Computed values

Formula & Symmetry & Case & Theory & Remark & Result & measured \\
\hline
SrPt$_2$P$_2$ & I4/mmm, tetragonal & - & mBEEF & - & volume 17.7 Å³ per atom & - \\
NiGe$_2$SeTe$_2$ & I4/mmm, tetragonal & - & PET-OMat-S (machine-learned potential) & not the ground state & shear modulus (Hill average) 28.87 GPa; Young's modulus (Hill average) 71.75 GPa; elastic constant C11 78.10 GPa; elastic constant C12 50.31 GPa; elastic constant C13 7.10 GPa; elastic constant C33 133.5 GPa & - \\
Sc$_2$Ir$_2$Al & Immm, orthorhombic & - & hybrid DFT (HSE06) & - & density of states within about 0.2 eV of the Fermi level 0.319 states/eV per atom & - \\
W$_5$V$_3$ & Cmmm, orthorhombic & - & v2-sregTM & doubtful & extinction coefficient at 589 nm 3.665 & - \\
CoNi2Al & P4/mmm & on the lattice of CoNi2Ga & PBEsol+DMFT & - & theoretical band gap 0.00 eV & - \\
Cu4Sb4Se3STe4 & Pm & -1% biaxial strain in the (001) plane & MACE-MPA-0+D3(BJ) (machine-learned potential) & - & volume 24.2 Å³ per atom & - \\
ZnAl$_2$ZrN$_4$ & Pm, monoclinic & - & MACE-MPA-0+D3(BJ) (machine-learned potential) & - & bulk modulus 170 GPa & - \\
MgZn$_4$O$_5$ & Immm, orthorhombic & - & hybrid DFT (HSE06) & - & theoretical band gap 3.08 eV & Zn0.8Mg0.2O (alloy, wurtzite, P63mc): optical gap = 3.75 eV (film, 300 K, nominal composition, Mg fraction 0.1725 by EDX, Tauc plot of absorption) \\
Na$_2$O & Fd-3m, cubic & +2% biaxial strain parallel to (111), zero out-of-plane strain & DFT-LDA & - & energy relative to the unstrained cell 3.714 meV/atom; mean in-plane stress, positive in tension 0.734 GPa & - \\
NaMoIn$_2$F$_6$ & P4/mmm, tetragonal & P4/mmm ordered phase, 67% dissimilar pairs & hybrid DFT (HSE06) & - & theoretical band gap 2.30 eV & - \\
MgCdCl2 & P63/mmc & - & rVV10 & - & energy relative to the R-3m structure 0.06 meV/atom & - \\
rock-salt GaP & - & - & hybrid DFT (HSE06) & doubtful: it includes the strain energy of another functional's geometry & energy of formation 0.01 eV per atom & GaP (sphalerite, F-43m): formation enthalpy = -24.8 kcal/mol (298 K, from cell with red phosphorus, emf) \\